Calculated properties

At the r2SCAN+rVV10 level, tetragonal CaCl2Cs2H2 (P4/mmm) shows an E_form of -1.49 eV atom⁻¹.
According to rev-vdW-DF2, Ge5S4Se6 (P-3m1) has an E_form of -0.19 eV atom⁻¹.